DFT results

Task: estimate the MACE-MPA-0 (machine-learned potential) result for Na2PdZnO4 [P2/m].
Answer: isotropic shear modulus μ (Hill approximation) 43.76 GPa, Hill Young's modulus E_H 112.1 GPa, Poisson's ratio (Voigt–Reuss–Hill average) 0.281, longitudinal sound speed in the polycrystalline material 5.282 km s⁻¹, transverse sound velocity v_t of the polycrystalline aggregate 2.914 km s⁻¹ and Debye temperature (elastic) 430.2 K

Q: What does HISS+SOC give for WTiO4(001) surface [P2_1, No. 4] (15.2 Å thick film)?
A: The calculated lowest direct bandgap is 0.737 eV.

Task: estimate the DFT (LDA) result for burnt lime(0001) surface [P6_3/mmc, No. 194] (9.5 Å thick film).
Answer: EA 1.69 eV
Experiment gives CaO (Fm-3m) an electron affinity of 1 eV.

Task: estimate the SCAN+rVV10 result for Nb2MoW3Cr2N4 [I4mm, No. 107] (remark: doubtful: it includes the strain energy of another functional's geometry).
Answer: excess enthalpy over a mechanical mixture of P4mm NbMo2CrN2 and P4mm NbW2CrN2 -4.723 meV/atom